Relaxed structures from a DFT study of an ordered monolayer of the alcohol C18H38O (R-OH → RO* + H*, R = octadecyl, H* on a surface anion) on bare rutile SnO2(110)

They can include metastable forms, forms that only their symmetry keeps from distorting, and reference structures, such as a clean host or a free molecule. Many lattices were held, and may come from another functional. Learned potentials proposed many of the starting structures, and made any amorphous part.

A slab (36 C, 76 H, 34 O and 16 Sn atoms), relaxed in rev-vdW-DF2 with the first 24 atoms held:
162
Lattice="5.2423 3.6658 0 -3.8451 5.4987 0 0 0 54" pbc="T T F"
O 0.697 4.582 1
O 3.318 6.415 1
Sn -0.614 3.666 2.164
Sn 2.007 5.498 2.164
O 0.594 1.937 2.285
O 3.216 3.77 2.285
O -1.823 5.394 2.286
O 0.799 7.226 2.286
Sn 2.619 1.833 2.57
Sn 5.24 3.666 2.57
O 0.697 4.582 3.616
O 3.318 6.415 3.616
O 2.619 1.833 4.556
O 5.24 3.666 4.556
Sn 0.696 4.582 5.634
Sn 3.317 6.415 5.634
O 0.139 2.589 5.745
O 2.76 4.421 5.745
O -1.367 4.743 5.744
O 1.254 6.576 5.744
Sn 1.308 0.917 5.898
Sn 3.93 2.749 5.898
O 2.619 1.833 7.166
O 5.24 3.666 7.166
O -1.897 2.727 7.768
O 0.709 4.557 7.773
Sn -0.602 3.651 9.108
Sn 2.022 5.489 9.079
O 0.85 7.173 9.125
O 0.572 1.966 9.234
O 3.201 3.809 9.227
O -1.782 5.331 9.154
Sn -1.206 7.314 9.232
Sn -3.83 5.477 9.271
O 0.691 4.63 10.443
O 3.289 6.433 10.446
O -1.118 7.232 11.252
O 1.462 9.049 11.357
O 0.178 2.562 12.343
Sn -1.868 2.697 12.517
O 2.775 4.393 12.536
Sn 0.729 4.547 12.511
Sn -2.464 6.416 12.624
O -1.332 4.688 12.653
Sn 0.086 8.18 12.67
O 1.328 6.518 12.782
O -1.207 7.296 13.926
O -0.077 0.151 14.014
H -0.58 0.891 14.453
O -1.458 2.597 14.63
O 0.596 4.073 14.637
H -0.2 3.39 14.736
H -2.333 4.436 15.062
H 2.509 4.372 15.333
H 1.85 6.707 15.316
C -2.357 3.402 15.44
C 1.52 4.138 15.751
H 2.174 2.111 16.046
H 1.203 4.994 16.37
C 1.605 2.872 16.602
H 0.599 2.459 16.794
C -1.966 3.44 16.907
H -0.971 3.906 17
H -3.287 5.145 17.092
H 3.358 6.084 17.326
H 3.198 3.804 17.742
C -2.97 4.281 17.709
C 2.277 3.222 17.942
H 1.355 7.359 17.905
H 0.854 4.815 18.323
H 2.616 2.295 18.441
H -1.486 5.412 18.784
C 1.361 4.007 18.886
C -2.385 4.809 19.021
H 0.051 0.944 19.171
H 0.551 3.341 19.241
H -2.026 3.965 19.642
H 2.89 5.286 19.727
C -3.358 5.665 19.831
C 2.057 4.649 20.085
H 1.034 8.706 20.167
H 0.618 6.249 20.256
H 1.963 1.494 20.694
H 2.523 3.871 20.721
C 1.091 5.493 20.917
C 1.137 0.841 21.041
H -0.339 2.414 21.232
H 0.263 4.85 21.277
H -2.231 5.57 21.682
H 2.548 6.861 21.751
C 0.157 1.663 21.88
C 1.733 6.202 22.108
H -0.651 1.001 22.247
H 0.252 7.775 22.259
H 1.608 3.045 22.7
H 2.217 5.456 22.768
C 0.732 7.025 22.92
C 0.809 2.372 23.068
H -0.689 3.923 23.265
H -0.086 6.364 23.268
H 1.317 1.625 23.711
H -3.077 4.74 23.775
C -0.182 3.177 23.91
C 1.356 7.734 24.122
H -0.982 2.505 24.278
H 3.696 3.782 24.286
H 1.268 4.56 24.735
H 1.847 6.985 24.776
C 4.191 3.038 24.941
C 0.462 3.893 25.099
H -1.025 5.457 25.272
H -0.46 7.863 25.292
H 0.377 0.76 25.792
H 0.961 3.149 25.752
C -0.535 4.706 25.925
C 4.812 3.752 26.141
H -1.348 4.04 26.278
H 3.305 5.298 26.3
H 0.905 6.083 26.777
H 1.461 8.506 26.797
C 3.8 4.554 26.958
C 0.095 5.413 27.126
H 2.994 3.88 27.307
H -1.402 6.968 27.296
H -0.014 2.273 27.811
H 0.586 4.663 27.777
C -0.911 6.218 27.949
C -0.824 1.603 28.159
H -1.721 5.546 28.294
H 2.929 6.832 28.32
H -0.334 0.857 28.817
H 0.516 7.599 28.814
C 3.41 6.078 28.975
C -0.293 6.926 29.156
H 2.057 2.982 29.306
H 2.594 5.411 29.315
H -0.39 3.772 29.836
H 0.194 6.177 29.812
C 2.533 2.228 29.966
C -1.207 3.11 30.183
H 1.714 1.556 30.288
H -2.689 4.679 30.363
H -0.725 2.352 30.831
H 3.963 3.578 30.877
C -2.199 3.926 31.012
C 3.122 2.93 31.19
H 1.67 4.528 31.266
H 2.231 6.933 31.373
H -0.743 5.292 31.846
H -0.286 7.675 31.874
C 2.092 3.767 31.95
H 1.243 3.121 32.238
C -1.554 4.632 32.207
H 0.8 0.713 32.411
H -1.065 3.88 32.855
H 3.493 5.12 32.94
C -2.551 5.445 33.031
C 2.655 4.45 33.195
H -3.343 4.8 33.446
H 1.886 5.054 33.705
H 3.032 3.708 33.919
H -2.062 5.96 33.873

A slab (36 C, 76 H, 34 O and 16 Sn atoms), relaxed in rev-vdW-DF2 with the first 24 atoms held:
162
Lattice="-6.4663 3.6658 0 -5.2423 -3.6658 0 0 0 54" pbc="T T F"
O -7.167 -0.917 1
O -4.546 0.916 1
Sn -5.856 0 2.164
Sn -3.235 1.833 2.164
O -4.648 -1.729 2.285
O -9.686 -0.105 2.286
O -2.027 0.104 2.285
O -7.065 1.728 2.286
Sn -2.623 -1.833 2.57
Sn -0.002 0 2.57
O -7.167 -0.917 3.616
O -4.546 0.916 3.616
O -2.624 -1.833 4.556
O -0.003 0 4.556
Sn -7.167 -0.917 5.634
Sn -4.546 0.916 5.634
O -5.103 -1.077 5.745
O -9.231 -0.756 5.744
O -2.482 0.756 5.745
O -6.61 1.077 5.744
Sn -3.934 -2.749 5.898
Sn -1.313 -0.916 5.898
O -2.623 -1.833 7.166
O -0.002 0 7.166
O -7.147 -0.942 7.77
O -4.518 0.879 7.769
Sn -8.455 -1.831 9.079
O -9.647 -0.161 9.135
Sn -5.862 -0.018 9.081
O -7.022 1.674 9.134
Sn -9.075 1.816 9.248
O -4.677 -1.692 9.254
O -2.048 0.146 9.253
Sn -6.452 3.646 9.27
O -4.591 0.988 10.378
O -7.193 -0.874 10.496
O -8.979 1.684 11.287
O -6.38 3.544 11.352
O -5.041 -1.066 12.429
O -2.496 0.713 12.433
Sn -4.517 0.891 12.363
Sn -7.129 -0.963 12.631
Sn -10.347 0.899 12.679
Sn -7.775 2.697 12.685
O -9.225 -0.856 12.825
O -6.509 1.04 12.817
O -2.628 -1.822 13.94
O -5.343 -3.522 14.004
H -5.886 -2.734 14.416
O -6.827 -1.478 14.599
H -5.808 0.209 15.351
H -2.768 -1.808 15.606
C -6.673 -0.442 15.602
H -7.572 0.195 15.583
H -9.552 -0.342 16.221
H -4.61 -3.113 16.359
O -2.879 -1.95 16.586
C -10.049 0.487 16.771
H -1.812 0.554 16.908
C -6.457 -1.015 17.001
H -5.398 -1.299 17.127
H -3.16 1.67 17.091
C -7.363 -2.181 17.419
H -6.623 -0.163 17.689
H -5.173 1.714 18.122
H -6.672 2.653 18.157
C -10.111 0.191 18.251
H -9.08 0.114 18.643
C -5.654 2.595 18.589
H -4.102 -2.606 18.757
C -7.338 -2.396 18.939
H -2.383 -0.871 18.978
H -3.882 0.047 19.02
H -6.285 -2.459 19.279
H -7.753 -1.497 19.435
C -2.849 0.028 19.419
H -5.962 0.243 20.102
H -7.493 1.129 20.088
C -5.741 2.394 20.099
C -6.474 1.129 20.523
H -4.717 2.38 20.521
H -6.238 3.274 20.551
C -2.899 -0.102 20.946
H -4.629 -1.404 21.003
H -9.551 1.408 21.035
H -1.867 -0.086 21.35
C -3.608 -1.368 21.433
H -3.4 0.786 21.376
C -6.568 0.991 22.04
H -6.733 -1.165 22.089
H -8.285 -0.323 22.053
C -7.269 -0.285 22.494
H -5.548 1.022 22.471
H -7.096 1.87 22.456
H -5.413 -2.814 22.982
C -3.705 -1.484 22.957
H -10.323 0.022 23.028
C -4.399 -2.765 23.426
H -2.687 -1.44 23.393
H -4.242 -0.606 23.361
C -7.372 -0.403 24.012
H -3.833 1.933 24.03
H -2.274 1.106 24.075
H -7.913 0.475 24.413
C -8.061 -1.683 24.475
H -6.355 -0.354 24.451
C -4.511 -2.887 24.947
H -0.972 -0.556 24.962
H -5.879 2.285 25.006
H -5.058 -2.012 25.348
H -9.964 0.829 25.393
C -6.425 3.16 25.407
C -8.169 -1.797 25.993
H -4.627 0.534 26.016
H -3.066 -0.289 26.059
H -7.154 -1.742 26.436
H -8.715 -0.92 26.39
C -3.612 0.587 26.459
H -8.24 1.698 26.939
C -6.537 3.035 26.928
H -6.68 0.875 26.98
H -0.619 0.242 27.33
C -7.226 1.748 27.384
H -5.525 3.085 27.374
H -3.862 -1.684 28.04
H -5.421 -0.858 28.006
C -3.718 0.473 27.978
C -4.405 -0.809 28.445
H -2.702 0.526 28.418
H -4.262 1.35 28.375
H -7.485 -0.54 28.938
H -9.043 0.288 28.905
C -7.338 1.618 28.903
H -6.325 1.664 29.349
H -7.883 2.491 29.309
C -8.029 0.331 29.351
H -4.663 -3.09 29.999
H -6.217 -2.255 29.975
C -4.507 -0.934 29.965
C -5.201 -2.218 30.416
H -3.491 -0.892 30.405
H -5.047 -0.058 30.373
H -4.61 2.528 30.841
C -8.143 0.182 30.868
H -3.059 1.693 30.863
C -8.842 -1.11 31.292
H -7.132 0.217 31.32
H -8.688 1.05 31.286
C -5.307 -2.368 31.934
H -1.789 -0.003 31.915
H -6.711 2.81 31.927
H -4.293 -2.343 32.378
H -5.84 -1.493 32.355
C -0.776 0.012 32.36
C -8.952 -1.273 32.806
H -4.221 1.455 33.081
H -7.956 -1.284 33.276
H -9.516 -0.439 33.254
C -0.885 -0.16 33.875
H -7.87 2.569 34.136
H -1.444 0.671 34.332
H -6.355 3.477 34.345

A slab (36 C, 76 H, 34 O and 16 Sn atoms), relaxed in rev-vdW-DF2 with the first 24 atoms held:
162
Lattice="5.2423 3.6658 0 -3.8451 5.4987 0 0 0 54" pbc="T T F"
O 0.697 4.582 1
O 3.318 6.415 1
Sn -0.614 3.666 2.164
Sn 2.007 5.498 2.164
O 0.594 1.937 2.285
O 3.216 3.77 2.285
O -1.823 5.394 2.286
O 0.799 7.226 2.286
Sn 2.619 1.833 2.57
Sn 5.24 3.666 2.57
O 0.697 4.582 3.616
O 3.318 6.415 3.616
O 2.619 1.833 4.556
O 5.24 3.666 4.556
Sn 0.696 4.582 5.634
Sn 3.317 6.415 5.634
O 0.139 2.589 5.745
O 2.76 4.421 5.745
O -1.367 4.743 5.744
O 1.254 6.576 5.744
Sn 1.308 0.917 5.898
Sn 3.93 2.749 5.898
O 2.619 1.833 7.166
O 5.24 3.666 7.166
O -1.934 2.772 7.767
O 0.677 4.6 7.77
Sn -0.609 3.685 9.098
O 3.175 3.829 9.137
Sn 1.987 5.499 9.078
Sn 2.612 1.847 9.247
O 0.554 1.995 9.164
O -1.802 5.354 9.227
O 0.83 7.192 9.207
Sn 5.224 3.683 9.266
O 3.33 6.377 10.391
O 0.714 4.58 10.502
O 2.587 1.922 11.274
O 5.168 3.734 11.335
Sn 3.309 6.423 12.39
O -1.415 4.722 12.49
Sn 1.315 0.965 12.637
O 1.299 6.605 12.593
O 0.072 2.613 12.671
Sn 3.896 2.757 12.707
Sn 0.663 4.624 12.659
O 2.756 4.497 12.786
O -1.184 7.24 13.915
O 0 0.048 14.007
H -3.208 4.937 14.561
O 0.374 4.635 14.694
H -1.136 4.442 14.983
H 1.569 2.935 15.101
O -2.109 4.17 15.215
C 1.078 3.774 15.62
H 2.865 4.962 15.733
H 0.319 3.335 16.302
C 2.094 4.569 16.424
C -2.267 4.177 16.652
H -0.729 5.696 16.705
H 1.58 5.446 16.856
H 1.889 7.858 16.851
H -1.873 3.226 17.037
H 3.352 2.935 17.118
C -1.552 5.34 17.349
C 2.769 3.772 17.548
H -2.234 6.201 17.479
H -0.784 1.439 17.752
H 1.996 3.31 18.194
C 3.67 4.672 18.401
H -0.35 3.982 18.501
C -0.99 4.865 18.692
H 3.067 5.529 18.76
H 0.591 6.334 18.786
H -1.814 4.497 19.336
H 1.139 8.685 19.29
C -0.171 5.895 19.461
C 4.338 4.025 19.613
H 0.689 1.816 19.75
H -0.816 6.735 19.779
H 3.565 3.578 20.27
H 1.164 4.441 20.34
C -0.08 1.372 20.414
H -0.736 2.213 20.715
C 0.525 5.28 20.676
H 2.124 6.728 20.799
H -0.236 4.828 21.344
H -2.58 5.461 21.36
C 1.369 6.272 21.471
C 0.601 0.796 21.655
H 2.16 2.295 21.771
H 0.73 7.107 21.817
H -0.164 0.35 22.32
H 2.729 4.818 22.325
C 1.409 1.831 22.441
C 2.078 5.645 22.671
H 0.741 2.656 22.759
H -1.581 3.447 22.802
H 1.326 5.177 23.337
H -1.066 5.919 23.344
C 2.907 6.649 23.47
C -1.728 6.747 23.664
H 3.681 2.74 23.777
H 2.254 7.478 23.805
H -0.971 1.549 24.348
H -2.479 6.286 24.337
C 2.935 2.273 24.451
C -1.629 2.376 24.68
H 2.273 3.097 24.782
H -0.059 3.859 24.805
H 2.861 5.576 25.348
H 0.467 6.351 25.33
C -0.81 3.392 25.474
C -0.193 7.176 25.663
H -1.47 4.217 25.805
H 1.377 8.661 25.781
H -0.939 6.708 26.335
H 0.56 1.967 26.356
C 0.628 8.196 26.452
C -0.1 2.792 26.687
H 3.814 3.522 26.784
H 1.465 4.282 26.81
H 1.999 6.77 27.332
H -0.851 2.325 27.355
C 0.717 3.811 27.48
C 1.341 7.596 27.664
H 0.055 4.632 27.815
H -2.327 5.41 27.79
H 0.591 7.129 28.334
H 2.092 2.385 28.355
C -3.08 4.946 28.458
C 1.432 3.209 28.689
H 0.108 0.273 28.79
H 3.011 4.683 28.816
H -1.72 3.509 29.336
H 0.684 2.74 29.359
C 2.252 4.227 29.482
C -2.375 4.337 29.67
H 1.594 5.058 29.801
H -0.792 5.807 29.814
H 2.112 7.538 30.334
H 3.599 2.795 30.388
C -1.549 5.34 30.475
C 2.947 3.631 30.707
H -0.712 1.434 30.825
H -2.2 6.167 30.817
H -0.205 3.882 31.328
H 2.187 3.183 31.376
C 3.771 4.649 31.494
C -0.846 4.71 31.679
H 3.117 5.482 31.812
H 0.758 6.179 31.849
H -1.604 4.246 32.338
H 1.285 8.731 32.401
C -0.009 5.702 32.483
C 4.469 4.059 32.72
H 0.802 1.897 32.861
H -0.635 6.506 32.903
H 0.511 5.208 33.32
H 3.712 3.602 33.385
C 0.037 1.427 33.502
H -0.611 2.233 33.884
H 0.554 0.974 34.362

A slab (36 C, 76 H, 50 O and 24 Sn atoms), relaxed in rev-vdW-DF2 with the first 36 atoms held:
186
Lattice="-9.0874 1.8329 0 1.2239 -7.3316 0 0 0 54" pbc="T T F"
O -0.701 -4.583 1
O -7.167 -0.917 1
O -4.546 0.916 1
Sn -2.011 -5.499 2.164
Sn 0.61 -3.666 2.164
Sn -5.856 0 2.164
O -5.841 -5.604 2.286
O -3.22 -3.771 2.286
O -7.269 -3.562 2.285
O -0.599 -1.938 2.286
O -4.648 -1.729 2.285
O -2.027 0.104 2.285
Sn -5.245 -3.666 2.57
Sn -2.623 -1.833 2.57
Sn -0.002 0 2.57
O -0.701 -4.583 3.616
O -7.167 -0.917 3.616
O -4.546 0.916 3.616
O -5.245 -3.666 4.556
O -2.624 -1.833 4.556
O -0.003 0 4.556
Sn -0.701 -4.582 5.634
Sn -7.167 -0.917 5.634
Sn -4.546 0.916 5.634
O -1.258 -6.576 5.745
O -2.765 -4.422 5.744
O -7.725 -2.91 5.745
O -0.144 -2.589 5.744
O -5.103 -1.077 5.745
O -6.61 1.077 5.744
Sn -6.555 -4.582 5.898
Sn -3.934 -2.749 5.898
Sn -1.313 -0.916 5.898
O -5.245 -3.666 7.166
O -2.623 -1.833 7.166
O -0.002 0 7.166
O -0.729 -4.545 7.745
O -3.379 -6.392 7.781
O -7.164 -0.859 7.776
Sn -8.471 -1.804 9.039
Sn -2.042 -5.496 9.051
O -7.308 -3.501 9.142
O -4.696 -1.665 9.123
O -2.071 0.169 9.093
O -3.198 -3.801 9.236
O -0.576 -1.969 9.228
Sn -2.644 -1.803 9.248
Sn -5.866 0.02 9.171
Sn 1.196 -7.308 9.258
O -5.826 -5.626 9.274
Sn -5.259 -3.636 9.263
O -0.652 -4.65 10.338
O -7.164 -0.976 10.469
O -4.486 0.889 10.491
O 1.074 -7.199 11.33
O -5.328 -3.488 11.333
O -2.74 -1.652 11.28
Sn -0.725 -4.536 12.321
O -0.218 -2.579 12.348
O -6.635 1.144 12.32
O -2.746 -4.343 12.404
Sn -3.359 -6.342 12.614
Sn -6.592 -4.541 12.602
Sn -7.234 -0.831 12.567
Sn -3.938 -2.655 12.689
Sn -1.392 -0.896 12.701
O -1.263 -6.442 12.813
O -7.805 -2.863 12.786
O -5.187 -1.001 12.784
O -5.193 -3.789 13.987
O -2.62 -1.843 13.971
O -9.001 1.731 13.993
H -4.656 -4.614 14.342
H -8.462 0.931 14.4
O -7.7 -0.404 14.519
O -3.732 -5.868 14.598
H -2.22 -4.473 15.067
H -5.93 -1.237 15.24
H -1.054 -6.668 15.284
H -7.964 -2.847 15.337
C -2.752 -5.338 15.521
C -6.94 -0.976 15.6
H -4.105 -0.831 16.035
C -1.742 -6.333 16.079
C -7.613 -2.216 16.175
H -3.35 -4.923 16.357
H -5.755 -3.261 16.405
H -6.807 -0.193 16.369
H -7.666 -4.908 16.713
H -1.763 -1.41 16.674
H -1.122 -5.762 16.798
H 0.578 -3.76 16.756
C -3.562 -0.223 16.776
C -6.639 -3.03 17.027
H -3.638 -2.929 17.372
C -2.497 -1.096 17.442
H -5.377 -5.455 17.547
H -4.304 0.105 17.532
C -7.225 -4.338 17.553
H -6.269 -2.421 17.872
H -1.276 -3.53 18.036
C -3.078 -2.337 18.121
H -8.464 0.25 18.06
H -8.059 -4.121 18.248
H -1.936 -0.498 18.186
C -6.184 -5.201 18.264
H -3.156 -5.073 18.707
C -2.028 -3.224 18.791
H -3.826 -2.025 18.877
H -6.128 -0.274 18.86
C -7.979 0.846 18.858
H -5.7 -4.61 19.065
H -0.789 -5.636 19.4
H -8.004 -1.879 19.407
C -2.61 -4.471 19.458
H -1.473 -2.631 19.544
C -6.933 -0.006 19.574
H -8.788 1.103 19.57
H -3.878 0.119 20.004
C -1.561 -5.349 20.142
H -3.369 -4.164 20.205
H -5.657 -2.403 20.188
C -7.506 -1.279 20.192
H -6.445 0.599 20.362
H -7.531 -4.008 20.714
H -1.527 -0.426 20.745
C -2.138 -6.613 20.779
H -1.031 -4.757 20.912
C -6.461 -2.136 20.903
H -8.304 -1.007 20.911
H -3.393 -2.02 21.321
H -2.919 -6.328 21.511
H -5.197 -4.547 21.503
C -7.039 -3.414 21.508
C -2.313 -0.149 21.476
H -5.972 -1.539 21.696
H -8.3 1.186 22.037
H -1.056 -2.573 22.078
C -2.887 -1.421 22.102
C -5.998 -4.277 22.219
H -7.841 -3.148 22.224
H -0.579 -6.885 22.256
H -2.936 -4.147 22.672
C -6.579 -5.552 22.828
C -1.84 -2.285 22.806
H -3.677 -1.143 22.828
H -5.965 0.641 22.813
H -5.506 -3.681 23.011
H -0.598 -4.711 23.435
C -2.421 -3.546 23.446
H -7.817 -0.967 23.377
H -7.377 -5.282 23.548
C -6.759 0.917 23.535
H -1.325 -1.683 23.579
H -2.485 -6.272 24.013
C -1.384 -4.415 24.158
H -3.205 -3.252 24.171
H -5.47 -1.452 24.167
C -7.33 -0.356 24.161
H -5.034 -5.815 24.318
H -7.314 -3.084 24.745
H -0.145 -6.819 24.803
C -1.979 -5.672 24.794
H -0.872 -3.818 24.934
C -6.274 -1.19 24.883
H -8.132 -0.084 24.874
H -3.257 -1.069 25.294
C -0.951 -6.546 25.513
H -2.773 -5.379 25.51
H -4.951 -3.563 25.451
C -6.812 -2.471 25.518
H -5.793 -0.568 25.662
H -6.767 -5.223 26.082
H -0.94 -1.672 26.134
C -2.774 -0.492 26.103
C -5.726 -3.308 26.198
H -0.461 -5.96 26.314
H -7.597 -2.216 26.258
C -6.261 -4.592 26.831
C -1.752 -1.373 26.818
H -3.585 -0.22 26.805
H -5.218 -2.695 26.965
H -2.215 -2.295 27.207
H -5.453 -5.191 27.282
H -6.995 -4.369 27.623
H -1.289 -0.843 27.667

A slab (36 C, 76 H, 50 O and 24 Sn atoms), relaxed in rev-vdW-DF2 with the first 36 atoms held:
186
Lattice="7.8635 5.4987 0 -3.8451 5.4987 0 0 0 54" pbc="T T F"
O 0.697 4.582 1
O 3.318 6.415 1
O 5.939 8.248 1
Sn -0.614 3.666 2.164
Sn 2.007 5.498 2.164
Sn 4.628 7.331 2.164
O 0.594 1.937 2.285
O 3.216 3.77 2.285
O -1.823 5.394 2.286
O 5.837 5.603 2.285
O 0.799 7.226 2.286
O 3.42 9.059 2.286
Sn 2.619 1.833 2.57
Sn 5.24 3.666 2.57
Sn 7.861 5.499 2.57
O 0.697 4.582 3.616
O 3.318 6.415 3.616
O 5.939 8.248 3.616
O 2.619 1.833 4.556
O 5.24 3.666 4.556
O 7.861 5.499 4.556
Sn 0.696 4.582 5.634
Sn 3.317 6.415 5.634
Sn 5.939 8.248 5.634
O 0.139 2.589 5.745
O 2.76 4.421 5.745
O -1.367 4.743 5.744
O 5.381 6.254 5.745
O 1.254 6.576 5.744
O 3.875 8.409 5.744
Sn 1.308 0.917 5.898
Sn 3.929 2.749 5.898
Sn 6.551 4.582 5.898
O 2.619 1.833 7.166
O 5.24 3.666 7.166
O 7.861 5.499 7.166
O 3.286 6.455 7.745
O -1.922 2.81 7.777
O 0.639 4.604 7.779
Sn 1.974 5.503 9.05
Sn 4.631 7.363 9.042
O 3.162 3.83 9.088
O 5.796 5.674 9.095
O 0.55 1.999 9.177
Sn -0.626 3.688 9.165
Sn 5.215 3.701 9.246
O 0.819 7.198 9.245
O 3.437 9.03 9.232
Sn 2.603 1.866 9.266
O -1.809 5.375 9.275
Sn 7.835 5.523 9.264
O 3.365 6.344 10.34
O 0.749 4.556 10.484
O 5.943 8.196 10.469
O 2.54 2.026 11.34
O 5.094 3.86 11.276
O 7.71 5.624 11.335
O -1.404 4.819 12.315
Sn 3.299 6.448 12.326
O 3.782 8.423 12.334
O 1.278 6.652 12.399
Sn 1.253 0.979 12.6
Sn 0.643 4.667 12.599
Sn 5.857 8.348 12.565
Sn 3.936 2.831 12.699
Sn 6.458 4.6 12.702
O 0.072 2.66 12.794
O 2.716 4.532 12.808
O 5.295 6.341 12.783
O -3.789 5.429 13.99
O -1.174 7.202 13.987
O 1.413 9.125 13.982
H -0.644 6.375 14.344
H 4.617 10.123 14.393
O 5.381 8.812 14.507
O 0.275 5.108 14.59
H 1.809 6.472 15.077
H -0.716 2.575 15.328
H 2.986 4.304 15.324
H 5.241 6.326 15.273
C 1.258 5.613 15.523
C -1.761 2.764 15.623
H 1.253 2.694 15.972
C 2.253 4.608 16.091
C 5.468 6.978 16.136
H -1.731 3.541 16.411
H 0.66 6.032 16.354
H 5.665 4.265 16.583
H 7.387 6.112 16.56
H 4.503 7.201 16.631
C 1.656 3.362 16.752
H 2.837 5.174 16.845
H -0.232 7.968 16.966
C 6.414 6.231 17.074
H -1.846 6.08 17.219
H 0.802 3.644 17.398
C 5.91 4.852 17.49
C 2.699 2.6 17.577
H 4.025 9.481 17.746
H 2.368 7.596 17.935
H 6.617 6.842 17.975
H 4.965 4.952 18.06
C -1.623 6.735 18.086
C 3.091 9.598 18.332
H 3.007 3.225 18.438
H 0.355 5.931 18.485
H 1.261 1.358 18.623
H -1.322 4.022 18.634
C 2.619 8.228 18.811
C -0.616 6.038 19.007
H 4.593 7.391 19.102
H 3.367 10.213 19.212
H 2.919 5.508 19.356
H 1.675 8.341 19.38
C -1.074 4.664 19.503
C 3.656 7.518 19.678
H 0.904 3.828 19.79
H -0.408 6.689 19.879
H -0.771 1.945 20.035
H -2.018 4.772 20.072
C 3.195 6.163 20.207
C -0.031 3.953 20.37
H 5.176 5.328 20.465
H 3.92 8.172 20.534
H 3.5 3.457 20.77
H 2.268 6.292 20.798
C -0.489 2.59 20.891
H 1.492 1.75 21.132
C 4.252 5.465 21.061
H 0.236 4.602 21.228
H 3.856 10.86 21.398
H -1.413 2.714 21.488
C 3.797 4.115 21.611
C 0.57 1.874 21.732
H 1.933 8.772 21.841
H 4.536 6.127 21.903
H 2.881 4.254 22.218
H 0.275 6.901 22.166
C 0.118 0.509 22.254
C 4.863 3.414 22.45
H -1.741 5.178 22.504
H 0.855 2.517 22.588
H 4.482 8.779 22.761
H 7.056 6.129 22.85
C 0.564 7.564 23.006
C -2.668 5.297 23.098
H 5.162 4.075 23.288
H 2.549 6.738 23.256
H 0.903 4.852 23.551
H -0.356 7.704 23.605
C 4.746 9.43 23.619
H -1.131 3.11 23.898
C 1.626 6.868 23.855
H -2.392 5.943 23.955
H 5.08 6.714 24.135
H 3.812 9.547 24.201
C 1.176 5.512 24.398
C -2.066 3.228 24.48
H 3.164 4.7 24.664
H 1.91 7.527 24.701
H 1.505 2.808 24.95
H 0.25 5.64 24.989
C 5.344 7.361 24.996
H -0.536 1.04 25.281
H -1.803 3.875 25.339
C 2.236 4.822 25.256
H 5.669 4.649 25.483
H 4.409 7.48 25.577
C 1.797 3.461 25.796
C 6.388 6.651 25.858
H -0.063 8.132 26.01
H 2.506 5.483 26.103
H -1.719 6.226 26.331
H 0.882 3.585 26.407
C 5.929 5.279 26.355
C 2.872 2.757 26.626
H -1.221 1.791 26.726
H 4.069 9.917 26.653
H 4.993 5.395 26.931
C -1.426 6.896 27.157
C 3.128 10.061 27.21
H 3.164 3.409 27.471
H 2.774 9.069 27.534
H -0.629 6.394 27.728
H 1.543 1.501 27.819
H 7.213 5.145 28.115
